{"compound": "Be₄CaCN₂", "space_group": "P-3m1, #164", "method": "diffusion Monte Carlo on cohesion (with LDA's fixed nodes, against r2SCAN)", "correction by diffusion Monte Carlo to the cohesive energy [eV per atom]": -0.26}
{"compound": "SiAs₄Te₇", "space_group": "P-3m1, #164", "method": "diffusion Monte Carlo on cohesion (with LDA's fixed nodes, against r2SCAN+rVV10)", "correction by diffusion Monte Carlo to the cohesive energy [eV per atom]": -0.10}
{"compound": "Be₇Mg₅As₈", "space_group": "P2₁/m, #11", "method": "diffusion Monte Carlo on cohesion (with LDA's fixed nodes, against r2SCAN+rVV10)", "correction by diffusion Monte Carlo to the cohesive energy [eV per atom]": -0.36}
{"compound": "Sb2O5", "space_group": "C2/c", "method": "diffusion Monte Carlo on cohesion (with LDA's fixed nodes, against r2SCAN)", "correction by diffusion Monte Carlo to the cohesive energy [eV per atom]": 0.07}
{"compound": "LiPN₂", "space_group": "I-42d, #122", "method": "diffusion Monte Carlo on cohesion (with LDA's fixed nodes, against r2SCAN+rVV10)", "correction by diffusion Monte Carlo to the cohesive energy [eV per atom]": -0.07}
{"compound": "MgB3N3Se", "space_group": "P-3", "method": "diffusion Monte Carlo on cohesion (with LDA's fixed nodes, against r2SCAN)", "correction by diffusion Monte Carlo to the cohesive energy [eV per atom]": -0.04}
{"compound": "Be₄ScC₂N", "space_group": "R3m, #160", "method": "diffusion Monte Carlo on cohesion (with LDA's fixed nodes, against r2SCAN)", "correction by diffusion Monte Carlo to the cohesive energy [eV per atom]": -0.23}
{"compound": "anti-bixbyite Be₃P₂", "method": "diffusion Monte Carlo on cohesion (with LDA's fixed nodes, against r2SCAN)", "correction by diffusion Monte Carlo to the cohesive energy [eV per atom]": -0.31}
{"compound": "AlSbO4", "space_group": "Cmmm", "method": "diffusion Monte Carlo on cohesion (with LDA's fixed nodes, against r2SCAN)", "correction by diffusion Monte Carlo to the cohesive energy [eV per atom]": 0.03}
{"compound": "SbAs₃Te₆", "space_group": "P2₁/m, #11", "method": "diffusion Monte Carlo on cohesion (with LDA's fixed nodes, against r2SCAN+rVV10)", "correction by diffusion Monte Carlo to the cohesive energy [eV per atom]": -0.20}
{"compound": "SrRbI₃", "space_group": "Cmcm, #63", "method": "diffusion Monte Carlo on cohesion (with LDA's fixed nodes, against r2SCAN)", "correction by diffusion Monte Carlo to the cohesive energy [eV per atom]": 0.11}
{"compound": "Mg₂AsN₃", "space_group": "Cmc2₁, #36", "method": "diffusion Monte Carlo on cohesion (with LDA's fixed nodes, against r2SCAN)", "correction by diffusion Monte Carlo to the cohesive energy [eV per atom]": 0.02}